Calculated properties

TiN (100), bare, reaction CCTBA → Co2(CO)5(C6H10)* + CO* (CCTBA = dicobalt hexacarbonyl tert-butylacetylene) at a full inhibitor layer of butanethiol (bound by BuSH → C4H9S* + ½ H2; 5.6 per nm²), in-plane cell area 1.78 nm², pressure of the gas 10 Pa by transition-state theory on rev-vdW-DF2//r2SCAN+rVV10 (remark: not checked against measurements; from a constrained structure, not a true saddle; its electronic state is in doubt; the reference layer relaxed to a lower form; with estimated vibrations) -> log10(k/s⁻¹) from the adsorbed state at 250 °C -54.0
Si(110), with one H on each top Si atom, reaction Si-H* + Si3H8 → Si-SiH3* + SiH3(SiH3), 1.25 nm² cell by r2SCAN+rVV10 -> Si-Si separation at the saddle point (bond formed in the reaction) 2.50 Å, dTS(Si–H) of the bond formed in the reaction 1.84 Å, Si–H separation at the saddle point for the bond that breaks 2.02 Å, Si-Si separation in the transition state, bond broken in the reaction 2.45 Å, lower bound on the imaginary frequency of the transition state 798 cm^-1, zero-point correction to the TS energy referenced to the separated reactants -0.03 eV